Formula & Space group & Method & Result \\
\hline
AlB2-type vanadium diboride & - & r²SCAN & imaginary part of the dielectric constant due to interband transitions at 0.5 eV 12; imaginary part of the dielectric constant due to interband transitions at 0.75 eV 21; imaginary part of the dielectric constant due to interband transitions at 1 eV 56; imaginary part of the dielectric constant due to interband transitions at 1.25 eV 46; imaginary part of the dielectric constant due to interband transitions at 1.5 eV 32; imaginary part of the dielectric constant due to interband transitions at 2 eV 14 \\
La5Mg4Al4 & I4/m & r²SCAN & net magnetic moment μ 0.18 Bohr magnetons per atom \\
Ta4NiAl & P4/mcc & r²SCAN & imaginary part of the dielectric constant due to interband transitions at 0.5 eV 66; imaginary part of the dielectric constant due to interband transitions at 0.75 eV 43; imaginary part of the dielectric constant due to interband transitions at 1 eV 43; imaginary part of the dielectric constant due to interband transitions at 1.25 eV 38; imaginary part of the dielectric constant due to interband transitions at 1.5 eV 29; imaginary part of the dielectric constant due to interband transitions at 2 eV 25 \\
Co8Si & I4/mmm & r²SCAN & average QTAIM charge of Co 0.00 e; average QTAIM charge of Si 0.03 e \\
KCuCl2F & I4/mcm & r2SCAN+U & max. atomic-sphere spin moment m_s 0.68 μB; energy difference E_non-AM − E_AM between the most stable non-altermagnetic and altermagnetic orders -10 meV per magnetic atom \\
Hf2Nb2C3 & C2/m & r²SCAN & n(Hf 5d) per atom summed over filled states 2.9; n(Nb 4d) per atom summed over filled states 4.0; centroid of the occupied Nb 4d PDOS (E_F = 0) -3.18 eV; n(C 2p) per atom summed over filled states 3.3; centroid of the occupied C 2p PDOS (E_F = 0) -3.87 eV \\
La4PdIn12 & Im-3m & r²SCAN & atomic volume 26.0 A^3/atom \\
Ag3SiSe4 & Pmn2_1 & r2SCAN+rVV10 & atomic volume 23.7 A^3/atom \\
La2EuPt3Pb3 & Amm2 & r²SCAN & n(Eu 4f) per atom summed over filled states 6.8; centroid of the occupied Eu 4f PDOS (E_F = 0) -0.25 eV; n(Pt 5d) per atom summed over filled states 9.0; centroid of the occupied Pt 5d PDOS (E_F = 0) -3.25 eV; n(Pb 6s) per atom summed over filled states 1.5; centroid of the occupied Pb 6s PDOS (E_F = 0) -8.91 eV \\
Cs2Ce(PO4)2 & P-3m1 & HSE & computed band-gap energy 3.20 eV \\
Pd5InSb & P4/mmm & r²SCAN & G-modulus 50.9 GPa; Young's modulus 137 GPa; Poisson's ratio (μ) 0.35; ρ 10.6 g/cm^3; bulk modulus B 149 GPa; universal anisotropy index (5G_V/G_R + K_V/K_R − 6) 0.85 \\
Pd2ZrSe3 & P2_1/m & r2SCAN+rVV10 & L* 62; a* -2; b* -8; chroma (C*_ab) 8 \\